First-principles data

## SiH3Br adsorbed on Mo(111)
RPBE//rev-vdW-DF2 results
remark: the same calculation in rev-vdW-DF2 missed its lab check on binding energies
harmonic free energy of adsorption at 10 Pa and 200 °C: -0.14 eV
harmonic free energy of adsorption at 10 Pa and 300 °C: 0.11 eV
harmonic free energy of adsorption at 10 Pa and 400 °C: 0.34 eV

## F occupying a lattice O site in a metal/oxide/metal stack of monoclinic HfO2(010) with W(110) contacts and a surplus of 5.6 O atoms per nm², within the monoclinic HfO2 layer, d = 9.9 Å from the electrode's outermost plane, interface 1, 3 Hf neighbours, 9.4×10¹³ cm^-2
DFT-r2SCAN results
remark: one site in one model
charge state of the defect when the electrode sets the Fermi level: 1 e
defect-induced gain in Bader electrons of the electrode: 0.39
Bader charge of the F atom: -0.81 e
shortest bond length of the F atom, to Hf: 2.15 Å

## gas-phase dissociative ionization e⁻ + MoO(Me-amd) → Mo(Me-amd)⁺ + O + 2 e⁻, Me-amd: N,N'-dimethylacetamidinato
PBE0-D3(BJ)//ωB97X-D3(BJ) results
remark: not checked against measurements
thermodynamic threshold (T = 0 K): 12.15 eV

## the aqueous cleavage of the Si-H bond of Si(OSiH3)2(SiH3)-H (a cluster model of silicon's native oxide) by HF2⁻, 3 further explicit waters, etchant at 1 mol/L, associative path
ωB97M-V/C-PCM//B3LYP-D4 results
remark: this method missed its lab check
Gibbs free energy of association of the separated reactants into the reactant complex at 25 °C: 39.2 kJ mol⁻¹
ΔG at 25 °C from the separated reactants to the first transition state (Si–O bond formation with hydrogen transfer): 82.1 kJ mol⁻¹
Gibbs energy change from the separated reactants to the first intermediate (adduct) at 25 °C: 75.9 kJ mol⁻¹
Gibbs energy of the second transition state relative to the separated reactants (Si-F forms, Si-O breaks and H transfer, 25 °C): 104.9 kJ/mol
ΔG(IM2) relative to isolated reactants (adduct, T = 25 °C): 29.6 kJ mol⁻¹
Gibbs energy of the third transition state relative to the separated reactants (Si-H breaks and H transfer, 25 °C): 62.9 kJ/mol

## amorphous indium gallium zinc oxide with an atomic ratio of In:Ga:Zn = 3:1:1, O atom (of a hydroxyl; neighbours Zn at 1.99 Å (which has 4 O), In at 2.13 Å (5 O), Zn at 2.41 Å (5 O); H at 1.000 Å; 1.0 Å from the defect) at interstitial H (charge +1; as a hydroxyl; nearest metals Zn at 2.4 Å, Zn at 2.4 Å, In at 2.6 Å, Zn at 2.8 Å and Zn at 2.9 Å), broadening width 1 eV, energies corrected to reproduce the experimental peak in ZnO
r2SCAN with half a core hole results
remark: such values missed their lab check; a learned potential made the glass
O K-edge absorption threshold (taken at a cross-section of 0.25 Mb): 532.76 eV
O K-edge absorption centroid position in the 528–548 eV window: 540.16 eV
O K-edge XAS peak position (1st of 4 peaks): 534.9 eV
absorption peak position E_peak at the O K edge (peak 2 of 4): 539.1 eV
O K-edge XAS peak energy E_peak (3rd of 4): 541.1 eV
O K-edge XAS peak position (4th of 4 peaks): 545.9 eV

## amorphous indium gallium zinc oxide with an atomic ratio of In:Ga:Zn = 2:1:1, O atom (bonded to 2 In and 1 Zn; 3.52 Å from the defect) at an O vacancy (charge 0; the missing O was bonded to 3 In and 1 Zn; nearest metals In at 1.8 Å, In at 2.0 Å, Zn at 2.1 Å, In at 2.6 Å and Ga at 3.3 Å)
LAK on r2SCAN geometries results
remark: such values missed their lab check; a learned potential made the glass
¹⁷O quadrupolar coupling constant C_Q: 4.22 MHz

## polar orthorhombic (Pca21) ZrO2 with Sc on 6.25% of the cation sites and compensating vacancies on 1.56% of the O sites, (001) film at +3% biaxial strain, one quasi-random Zr30Sc2O63 cell, uniform polarization reversal with oxygen crossing the cation planes, through Pbcm
DFT (LDA) results
remark: not checked against measurements
polarization switching barrier: 127.8 meV per formula unit
total energy change on polarization reversal with the dopant configuration frozen: 1.9 meV per formula unit
Ps = ΔP/2 along the c axis: 68.6 μC/cm²

## three-layer MoS2/WS2/MoS2 vdW heterostack with stacking order AbA-BcB-CbC (lowest layer first), stacking order: bottom → top, anions: uppercase, in-plane lattices: strained to match
rev-vdW-DF2 results
remark: not checked against measurements
lattice constant: 3.166 Å
per-interface interlayer cohesive energy: 22.56 meV/Å^2
change in electrostatic potential from the bottom vacuum to the top vacuum: -60.5 mV
OOP 2D polarization (positive when pointing up): -0.536 pC/m

## gaseous PhNO2, name: nitrobenzene
PBE0-D3(BJ)//ωB97X-D3(BJ) results
IE_v: 9.97 eV
AIE: 9.74 eV

## scission of surface-bound CCCHCC into surface-bound CHCC and C2 on the Al/Rh termination of RhAl(110)
harmonic transition-state theory on optB88-vdW//rev-vdW-DF2 results
remark: the same calculation in rev-vdW-DF2 missed its lab check on barriers
lg(k_fwd/s⁻¹) at 200 °C: -6.8
lg(k_fwd/s⁻¹) at 300 °C: -3.4
lg(k_fwd/s⁻¹) at 400 °C: -1.0
log10 of the reverse reaction rate per site in s⁻¹ at unit coverages and 300 °C: 3.0

## fragmentation of gaseous BH(OH) into BH and OH⁻ upon electron capture
PBE0-D3(BJ)//ωB97X-D3(BJ) results
remark: not checked against measurements
thermodynamic threshold (T = 0 K): 4.25 eV

## BF3 on the clean Ta-terminated (0001) surface of θ-TaN, molecular adsorption, coverage 1.12 nm⁻²
vdW-DF2 results
remark: the surface is metastable, as it has a lower form
shortest B-Ta bond length between adsorbate and surface: 2.58 Å

## slab of GaN with SiO2-covered polar faces, Si atom (bonded to 3 O at 1.56 to 1.63 Å and 1 N at 1.78 Å; 4.2 Å from the defect's centre; 1.0 Å into the amorphous SiO2 from the interface at the N face (000-1) of GaN) at interstitial H (charge -1; 3.7 Å into the amorphous SiO2 from the interface at the N face (000-1) of GaN) in a stack
DFT-HSE06 results
remark: one small model of the interface
IAO partial charge on Si in the ground state: 1.72 e

## O–Zr pair (neutral atoms, isolated), lowest potential curve found, separated-atom asymptote set to zero
scalar-relativistic CCSD(T) results
remark: not checked against measurements
V(r = 0.3 Å): 2585.6 eV
V(r = 0.35 Å): 1758.0 eV
V(r = 0.4 Å): 1237.2 eV
V(r = 0.45 Å): 898.6 eV
V(r = 0.5 Å): 669.4 eV
V(r = 0.6 Å): 384.3 eV

## K-Au-Pb compound K3Au5Pb (Imma, orthorhombic), r²SCAN geometry, a < c < b setting
DFT-PBEsol results
ρ₀λ product along a (constant mean free path approximation): 26.4 ×10⁻¹⁶ Ω m²
resistivity–mean free path product for transport along b, constant-λ approximation: 77.2 ×10⁻¹⁶ Ω m²
resistivity–mean free path product for transport along c, constant-λ approximation: 59.2 ×10⁻¹⁶ Ω m²
resistivity times electron mean free path (same λ for all states, from the directional mean of the conductivity): 44.3 ×10⁻¹⁶ Ω m²

## diamond cubic Si (Fd-3m, cubic), point defect H_i, charge 0, spin 1/2, about D3d symmetry, nucleus: Si with 1 H at 1.62 Å and 3 Si at 2.32 Å, with the most spin, mean of 2 alike
DFT-HSE06 results
remark: this charge is never the stable one; probably depends on the cell's size
local spin population from Voronoi analysis: 0.159 electrons
local s-channel spin population (PAW-sphere projection): 0.012 electrons
p-orbital spin population in the atom's PAW sphere: 0.071 electrons
d-orbital spin population in the atom's PAW sphere: -0.001 electrons